DFT results

Calculations on triclinic MgBe3P2N6 (space group P1, no. 1) with LDA yield a ΔHf of -1.25 eV/atom. Calculations on monoclinic CsKScBiSe4 (space group P2/m, no. 10) with r²SCAN+D3(BJ) yield a ΔHf of -1.40 eV/atom. Calculations on monoclinic InGa2AlN2Sb2 (space group Pm, no. 6) with HSE yield a ΔHf of -0.04 eV/atom. With WC, we obtain for monoclinic MnHgSeTe (space group Cm, no. 8) (remark: doubtful: it includes the strain energy of another functional's geometry) a ΔHf of -0.13 eV/atom. With LDA, we obtain for tetragonal In2Al2PSb3 (space group P-4m2, no. 115) a ΔHf of -0.14 eV/atom. With HSE06+D3(BJ), we obtain for rhombohedral CaS2O6 (space group R3, no. 146) a ΔHf of -1.85 eV/atom. Calculations on Ag8In3Sn (space group Imm2) with GGA-PBEsol yield a ΔHf of -0.06 eV/atom. Calculations on orthorhombic MgCdZnSe3 (space group Imm2, no. 44) with HSE (remark: doubtful: it includes the strain energy of another functional's geometry) yield a ΔHf of -1.00 eV/atom. Calculations on hexagonal MoNi2Al (space group P63/mmc, no. 194) with SevenNet-0 (machine-learned potential) yield a ΔHf of -0.23 eV/atom. Calculations on trigonal TiZr2S3Se3 (space group P3m1, no. 156) with LAK (remark: doubtful: it includes the strain energy of another functional's geometry) yield a ΔHf of -1.53 eV/atom. Calculations on monoclinic TaNb3As2P2 (space group Cm, no. 8) with PET-MAD-S 1.6 (machine-learned potential) yield a ΔHf of -0.92 eV/atom. Calculations on Mg4BrClI6 (space group Cm) with r²SCAN+D3(BJ) yield a ΔHf of -1.60 eV/atom.